Crystal  Symmetry  System  Theory  Remark  Result
C1 Hf1 N1 Zr1  P3m1  neutral hafnium vacancy (V_{Hf}) (next to 3 C and 3 N), 32-atom supercell  optB88-vdW  -  density of electronic states g(E) within roughly 0.4 eV on either side of the Fermi level 0.320 states/eV per atom
Zr6CoIn2  P-62m  -  r²SCAN  -  length of lattice vector a 8.096 Å; c-axis length 3.411 Å
Cs3 Ga1 P2  P21/c  silicon substituting for gallium (Si_{Ga}) (site 1 of 2), 1 out of 8  revTPSS  doubtful: it includes the strain energy of another functional's geometry  substitution energy E_sub 0.36 eV
La2IrGe3  P6/mmm  Pd substituting for Ir, 1 in 4  GGA-PBEsol  -  density of electronic states g(E) within roughly 0.4 eV on either side of the Fermi level 0.437 states/eV per atom
Co1 Hf1 Si2  Cmcm  -  HSEsol  -  density of electronic states g(E) within roughly 0.2 eV on either side of the Fermi level 0.298 states/eV per atom
AgHS  C2/m  neutral H interstitial, 24-atom cell  HSE  -  theoretical largest spacing between adjacent energy levels near the Fermi level 1.106 eV; theoretical gap between the highest occupied and lowest unoccupied levels 0.000 eV
Ca1 Ga3 Zn2  P6/mmm  nickel substituting for zinc (Ni_{Zn}), 1 out of 12  HISS  -  density of electronic states g(E) within roughly 0.4 eV on either side of the Fermi level 0.262 states/eV per atom
NaAuSe2  P21/c  -  HISS  -  theoretical smallest valence-to-conduction band gap at the same k-point 1.996 eV
Ba2 Ni1 Rh1  R3m  -  r²SCAN  -  heat of formation -0.18 eV per atom
GeAs2Te4  R-3m  sheet, 1 layer  rVV10  -  conduction band minimum below the vacuum level 4.38 eV
Ga3 In1 S6  P1  -  HSE  -  heat of formation -0.74 eV per atom
Ir1 Rh1 Y2  P4/mmm  neutral yttrium antisite on the iridium site (Y_{Ir}), 32-atom supercell  optB88-vdW  -  density of electronic states g(E) within roughly 0.4 eV on either side of the Fermi level 0.522 states/eV per atom